According to r2SCAN shifted to the HSE06 gap, ZnAl2SiO6 in C2/c, #15 has a 589 nm refractive index for polarization 41° off the c-axis of 1.51, a refractive index n_b at 589 nm of 1.52 and a real part of the refractive index at 589 nm with the electric field 11° off the a axis of 1.56.

According to r2SCAN, Cs2KIrF6 in Fm-3m, #225 has a mean net atomic charge of Cs from Bader analysis of 0.92 e, a mean net atomic charge of K from Bader analysis of 0.89 e, a mean net atomic charge of Ir from Bader analysis of 1.70 e and a mean net atomic charge of F from Bader analysis of -0.74 e.

According to r2SCAN+rVV10, Fr5Rb3H8 in R-3m has an electron effective mass m* of 0.43 m_0.

According to r2SCAN, ZrTiFe4 in F-43m, #216 has a volume of 14.1 Å3/atom.

According to r2SCAN+rVV10, Ti(SeO3)2 in R3, #146 has a B_0 of 34 GPa.

At the r2SCAN level, Sc8CP3Se4 in R-3m, #166 shows a λ at the reflectance dip of 390 nm and a reflectance at the dip of 30 %.

At the r2SCAN level, La2Ag3Au2 in C2/m, #12 shows a L* (CIELAB colour) of 77, an a* of 1, a yellowness (b*) of 3 and a CIELAB chroma C* of 3.

According to r2SCAN+U, Ba2LuUO6 in I4/m has a distance between the nearest uranium and oxygen atoms of 2.16 Å, a distance between the nearest lutetium and oxygen atoms of 2.21 Å and a distance between the nearest barium and oxygen atoms of 2.80 Å.